tetragonal Li2MgBi [P4/mmm, No. 123] by r2SCAN+rVV10 → density of states within about 0.4 eV of the Fermi level 0.216 states/eV per atom
tetragonal Ta2Mo2CN [I-4m2, No. 119], substitutional titanium on the molybdenum site, 1 out of 10 by DFT-PBEsol → density of states within about 0.4 eV of the Fermi level 0.508 states/eV per atom
MnCoP [P-62m] by revTPSS → density of states within about 0.4 eV of the Fermi level 0.558 states/eV per atom, spin polarisation near the Fermi level -41.28 %, largest spin moment on one atom 2.839 μB
AlB2-type yttrium diboride [P6/mmm, No. 191], substitutional scandium on the yttrium site, 1 out of 8 by WC → density of states within about 0.4 eV of the Fermi level 0.338 states/eV per atom
titanium(IV) selenide (TiSe2), ultrathin sheet by DFT-PBEsol → density of states within about 0.4 eV of the Fermi level 0.282 states/eV per atom
Zr2GaBiTe2 [P-4m2] by optB86b-vdW (remark: doubtful) → density of states within about 0.4 eV of the Fermi level 0.277 states/eV per atom
CaCu5-type YNi5 by DFT (r2SCAN) → density of states within about 0.4 eV of the Fermi level 0.886 states/eV per atom, spin polarisation near the Fermi level -53.23 %, largest spin moment on one atom 0.527 μB
monoclinic Ti5SnN6 [C2/m, No. 12], neutral vacancy on the titanium sublattice (site 3 of 3), 24 atoms/cell by DFT (r2SCAN) → density of states within about 0.4 eV of the Fermi level 0.354 states/eV per atom
FeSi-type PtAl, neutral vacancy on the platinum sublattice, 32 atoms/cell by DFT (r2SCAN) (remark: doubtful) → density of states within about 0.4 eV of the Fermi level 0.187 states/eV per atom
hexagonal ScTaN2 [P6_3/mmc, No. 194], substitutional phosphorus on the nitrogen site, 1 out of 16 by DFT-PBEsol → density of states within about 0.4 eV of the Fermi level 0.058 states/eV per atom
LaPd2Sb2 [P4/nmm], Li substituting for Pd (4-fold site), 25% Li by optB86b-vdW (remark: doubtful: the average over energy may be far from the value at the Fermi level itself, and can even change the other way) → density of states within about 0.4 eV of the Fermi level 0.384 states/eV per atom
monoclinic Zr4CN3 [C2/m, No. 12], neutral vacancy on the zirconium sublattice (next to 2 C and 4 N), 32 atoms/cell by DFT (r2SCAN) → density of states within about 0.4 eV of the Fermi level 0.252 states/eV per atom
A15 Ti3Sb, neutral vacancy on the titanium sublattice, 32 atoms/cell by DFT-PBEsol → density of states within about 0.4 eV of the Fermi level 1.402 states/eV per atom
monoclinic Ni3Al5 [C2/m, No. 12], substitutional iron on the nickel site (site 2 of 2), 8.33% Fe doping by DFT-PBEsol → density of states within about 0.4 eV of the Fermi level 0.455 states/eV per atom, spin polarisation near the Fermi level -9.24 %, net spin moment of the cell 1.415 μB, largest spin moment on one atom 1.386 μB
orthorhombic Co4HfZrSi4 [Cmmm, No. 65], substitutional germanium on the silicon site (site 1 of 2), 25% Ge doping by DFT-PBE → density of states within about 0.4 eV of the Fermi level 0.618 states/eV per atom
rhombohedral GeSb2Se4 [R-3m, No. 166] by DFT-PBE → density of states within about 0.4 eV of the Fermi level 0.406 states/eV per atom
tetragonal copper iron diselenide (CuFeSe2) [P4/nmm, No. 129] by DFT (LDA) → density of states within about 0.4 eV of the Fermi level 0.836 states/eV per atom
Ti4Nb3Al9 [P4/mmm] by MS2 → density of states within about 0.4 eV of the Fermi level 0.605 states/eV per atom
CoCu2 [Fm-3m] by rev-vdW-DF2 → density of states within about 0.4 eV of the Fermi level 1.352 states/eV per atom, spin polarisation near the Fermi level -70.54 %, largest spin moment on one atom 1.546 μB
TaNb7N8 [Pmm2], V substituting for Nb (site 5 of 7), 7.14% V by DFT-PBEsol → density of states within about 0.4 eV of the Fermi level 0.220 states/eV per atom
orthorhombic Zr4CN [Cmmm, No. 65], neutral antisite nitrogen on the carbon sublattice, 24 atoms/cell by DFT-PBE → density of states within about 0.4 eV of the Fermi level 0.568 states/eV per atom
Sr2ZrRuO6 [I4/m], neutral O vacancy (4-fold site), 30-atom cell by DFT-PBEsol (remark: doubtful) → density of states within about 0.4 eV of the Fermi level 0.336 states/eV per atom, net spin moment of the cell 6 μB, largest spin moment on one atom 1.216 μB
NbWTe4 [P-6m2], neutral W-on-Te antisite (next to 3 Nb), 24-atom cell by rev-vdW-DF2 → density of states within about 0.4 eV of the Fermi level 0.275 states/eV per atom
monoclinic PtPd2NiSi4 [Pm, No. 6], substitutional gold on the palladium site (next to 2 Pd, 2 Pt and 6 Si), 12.5% Au doping by DFT-PBEsol → density of states within about 0.4 eV of the Fermi level 0.299 states/eV per atom